Cd2YSbO6 (space group R3) | vdW-DF3-opt2 | hole effective mass (harmonic mean over directions) 2.907 m_0
InPd3 (space group Pm-3m, No. 221), +1.5% (111) biaxial strain | HSE06 hybrid DFT | average band velocity magnitude at EF 5.231 10⁵ m/s | elastic strain energy 5.166 meV atom⁻¹ | average of the two in-plane principal stresses (tension taken as positive) 3.287 GPa
SnAg2MgTe4 (space group I-4, No. 82), uniaxial [100] strain of -1.2% | MACE-MPA-0 (machine-learned potential) | lowest optical phonon frequency at Γ (imaginary shown as negative) 30.96 cm-1
CaMgRh2N2 (space group P4/mmm) | DFT (PBEsol) | DOS within ~0.4 eV of EF 0.487 states/eV per atom | Γ-point frequency of the computational cell's topmost phonon branch 822.9 cm-1
GaAl2Ag3S6 (space group P31m, No. 157) | DFT (PBEsol) | bulk modulus 84 GPa
TlHSe (space group I4mm) | vdW-DF2 (remark: without LO-TO splitting) | highest phonon wavenumber at q = 0 (without LO–TO splitting) 2164 cm-1
InSbSe3 (space group P21/m, No. 11) | mBJ | electron effective mass 0.23 m_0
Hf2TaAl (space group P4/mmm) | MACE-MPA-0 (machine-learned potential) | bulk modulus 152 GPa
IrWO4 (space group I41md) | HSE06 hybrid DFT | magnetization M 0.17 μB/atom
HgSnCs2I6 (space group R-3, No. 148) | PET-OMAD-S (machine-learned potential) (remark: without LO-TO splitting) | highest phonon wavenumber at q = 0 (without LO–TO splitting) 106 cm-1
CuAuRb2Se2 (space group C2/m, No. 12) | rev-vdW-DF2 (remark: without LO-TO splitting) | highest phonon wavenumber at q = 0 (without LO–TO splitting) 299 cm-1
ZnCuAgSiSe4 (space group I-4, No. 82), (100) plane strained biaxially by +1%, remaining dimensions unchanged | DFT (PBEsol) (remark: without LO-TO splitting) | highest phonon wavenumber at q = 0 (without LO–TO splitting) 384 cm-1
CuAl (space group P6/mmm, No. 191), uniaxial [1-100] strain of +1.2% | EAM (force field) | lowest optical phonon frequency at Γ (imaginary shown as negative) 92.44 cm-1
In4Ni (space group Pm-3m, No. 221) | PET-OMat-S (machine-learned potential) | Voigt–Reuss–Hill shear modulus 16.40 GPa | Young's modulus E in the Hill approximation 44.26 GPa | elastic stiffness coefficient c11 103.3 GPa | elastic stiffness coefficient c12 21.90 GPa | elastic stiffness coefficient c44 7.96 GPa | ν (Hill average) 0.349
Pb4SSe2Te (space group Cmmm, No. 65) | r2SCAN meta-GGA | E_f -0.63 eV per atom
GaRhRuHf (space group F-43m, No. 216), +3% (001) biaxial strain | r2SCAN meta-GGA | density 11.95 g/cc | average nearest-neighbor distance 2.735 Å | minimum first-shell distance around Rh 2.735 Å | maximum first-shell bond length around rhodium 2.735 Å | perpendicular strain ε⊥ along the (001) normal -2.132 %